Calculations on Al$_{2}$B$_{2}$P$_{3}$N (Pm) with SCAN (remark: doubtful: it includes the strain energy of another functional's geometry) yield an energy of mixing from AlBN2 and AlBP2 in the Pmc21 structure of 164.9 meV/atom.
With r2SCAN, we obtain for the (11-20) surface of CrNiTe2 (P-3m1) (4.0 Å film) (remark: doubtful) a work function of 4.86 eV.
With LDA, we obtain for WMoTe$_{4}$ (Pmn2$_{1}$) (remark: doubtful: it includes the strain energy of another functional's geometry) a formation energy of -0.20 eV/atom.
Calculations on LaCe2Ir9 (R3m) with SCAN (remark: doubtful: the average over energy may be far from the value at the Fermi level itself, and can even change the other way) yield a density of states within about 0.4 eV of the Fermi level of 1.124 states/eV per atom.
Calculations on Al$_{4}$B$_{4}$As$_{5}$PSb$_{2}$ (P1) with SevenNet-0 (machine-learned potential) yield a formation energy of -0.03 eV/atom.
Calculations on Al$_{2}$PSb (R3m) with HSE06@PBE yield a calculated smallest direct gap of 1.044 eV.
With PBE+D3, we obtain for the (11-20) surface plane of InGa$_{2}$SbAs$_{2}$ (P3m1) (slab thickness = 10.7 Å) (remark: doubtful: it includes the strain energy of another functional's geometry) a surface energy of 0.62 J/m2.
Calculations on the neutral oxygen vacancy (6-fold site) in Sr$_{2}$TiSnO$_{6}$ (I4/m) (30-atom cell, μ$_{i}$ = μ$_{i}$(pure element)) with PBEsol yield a formation energy of 4.58 eV.
Calculations on the (110) surface plane of chalcopyrite AgGaSe$_{2}$ (I-42d) (slab thickness = 4.2 Å) with LDA (remark: doubtful: it includes the strain energy of another functional's geometry) yield a surface energy of 0.41 J/m2.
With PBE, we obtain for Ag substituting for Mg in Cs2Mg2Br3I3 (P-6m2) (1 in 6) (remark: doubtful: it includes the strain energy of another functional's geometry) a substitution energy of 3.64 eV.
Calculations on the (110) surface plane of 3C-SiC (H-terminated 12.3 Å slab) with HSE06@PBE yield an electron affinity of 2.90 eV.
With MACE-MPA-0 (machine-learned potential), we obtain for phosphorus substituting for nitrogen (site 4 of 4) in HfZr$_{5}$N$_{6}$ (Pmmm) (1 in every 12 substituted) a substitution energy of 1.77 eV.
With rev-vdW-DF2, we obtain for Zr$_{2}$N (P4$_{2}$/mnm) a density of states within about 0.2 eV of the Fermi level of 0.541 states/eV per atom.
Calculations on the (100) surface plane of GeSi$_{2}$C$_{2}$Sn (Imm2) (slab thickness = 9.3 Å) with r2SCAN yield a density of states within about 0.2 eV of the Fermi level of 0.256 states/eV per atom.
With PBEsol, we obtain for Hf$_{3}$Nb$_{2}$C$_{5}$ (C2/m) (remark: doubtful: it relaxed to a cell whose proportions differ from the given one's by over 8%) a density of states within about 0.4 eV of the Fermi level of 0.279 states/eV per atom.
With PBE, we obtain for the (111) surface plane of L12 Fe$_{3}$Pd (slab thickness = 4.3 Å) a spin polarisation near the Fermi level of -76.04 %.
With PBE, we obtain for rhenium substituting for ruthenium in FeSi-type RuSi (12.5% Re substitution) a lattice constant a of 4.744 Å, a mean distance from the doped site to its 13 nearest neighbours of 2.723 Å and a change in volume per atom of 0.684 %.
With PBEsol, we obtain for phosphorus substituting for oxygen (site 1 of 3) in a sheet of MoO$_{3}$ (4.17% P substitution) a height between the outermost atoms of 6.707 Å, a mean distance from the doped site to its nearest neighbour of 2.216 Å and a change in area per atom of 0.375 %.
With optB88-vdW, we obtain for carbon substituting for phosphorus in Y$_{2}$PF$_{3}$ (Cmmm) (1 in every 4 substituted) (remark: doubtful: it includes the strain energy of another functional's geometry) a substitution energy of 3.42 eV.
With PBE, we obtain for InGaN$_{2}$ (P-4m2) an elastic Debye temperature of 463.3 K.
As measured, bulk Sb (amorphous) has a band gap of 0.1 eV. Calculations on the (0001) surface plane of rhombohedral Sb (slab thickness = 14.7 Å) with LDA (VWN) yield a calculated band gap of 0.00 eV.
With LDA, we obtain for GaAl$_{2}$InO$_{6}$ (R3) a hole mass (harmonic mean over directions) of 1.760 m_e.
With PBEsol, we obtain for the (110) surface plane of MnAu$_{4}$ (I4/m) (slab thickness = 4.6 Å) a surface energy of 1.34 J/m2.
With r2SCAN, we obtain for Ti$_{3}$HfCN$_{3}$ (P4/mmm) a density of states within about 0.4 eV of the Fermi level of 0.385 states/eV per atom.